Formula	Space group	System	Functional	Remark	Result	measured
Co$_{4}$IrPtCu$_{4}$Al$_{6}$	Fmm2	-	DFT (r2SCAN)	-	electronic density of states near the Fermi level (within about 0.4 eV) 0.484 states/eV per atom	-
Cd$_{2}$Zn$_{4}$SeTe$_{5}$	P1	neutral tellurium monovacancy (site 5 of 5), 24-site supercell, all Δμ = 0 relative to the elemental phases	PBEsol+D3(BJ)	doubtful: it includes the strain energy of another functional's geometry	ΔE$_{f}$ 3.03 eV	-
Hf6FeNi	Fmmm	-	PET-OMat-S (machine-learned potential)	-	mean atomic volume 18.9 Å³ per atom	-
ScHf$_{4}$Rh$_{5}$	P4/mmm	(110)-oriented surface, t$_{film}$ = 4.6 Å	r²SCAN+SOC	doubtful: it includes the strain energy of another functional's geometry	γ$_{surf}$ 1.60 J/m²	-
Al$_{2}$In$_{4}$N$_{4}$SbP	Cm	-	DFT (PBEsol)	-	electronic density of states near the Fermi level (within about 0.4 eV) 0.068 states/eV per atom; arithmetic mean of the Voigt and Reuss shear moduli 44.53 GPa; VRH-averaged elastic modulus E 117.1 GPa; highest Γ-point phonon frequency of the simulation cell 678.0 cm^-1; mixing energy relative to AlIn$_{2}$N$_{2}$P and AlIn$_{2}$N$_{2}$Sb in the Imm2 structure 18.50 meV per atom; Poisson's ratio (Voigt–Reuss–Hill average) 0.315	-
SrHfO3	P4/mbm	-	DFT (PBEsol)	-	mass per unit volume 7.738 g/cm³; cell parameter a 5.714 Å; c 4.129 Å; average distance from Hf to its 6 nearest neighbors 2.064 Å	SrHfO3 (perovskite): density = 7.74 g/cm³ (from unit-cell volume)
Mg$_{3}$Zr$_{4}$	I4/mmm	(001)-oriented surface, t$_{film}$ = 16.9 Å	DFT (r2SCAN)	-	avg. NN distance r$_{NN}$ 3.079 Å; slab thickness d between the centres of the outermost atoms 14.35 Å; closest atom–atom distance 3.079 Å	-
Sc$_{2}$Pt$_{4}$SiGe	Amm2	-	DFT (r2SCAN)	-	electronic density of states near the Fermi level (within about 0.4 eV) 0.282 states/eV per atom; arithmetic mean of the Voigt and Reuss shear moduli 70.77 GPa; VRH-averaged elastic modulus E 187.8 GPa; mixing energy relative to ScPt$_{2}$Si and ScPt$_{2}$Ge in the Cmcm structure 3.658 meV per atom; Poisson's ratio (Voigt–Reuss–Hill average) 0.327; aggregate compressional wave velocity V$_{P}$ 4.707 km s⁻¹	-